Calculated properties

- trigonal ordered Hf0.5Ti0.5P (space group P-3m1, trigonal): r²SCAN average volume per atom 16.8 Å^3/atom
- SrBiO(BO3) (space group C2/m): HSE calculated E_g^dir 4.44 eV, calculated E_g^SOC 3.87 eV, calculated direct gap E_g,dir with spin-orbit coupling included 4.30 eV
- rhombohedral InO8Rb4Y3 (space group R-3m, rhombohedral): r²SCAN calculated energy band gap 3.47 eV
- orthorhombic Fe10ScSi2 (space group Immm, orthorhombic): r²SCAN m(Sc) -0.49 μ_B, m(Si) -0.11 μ_B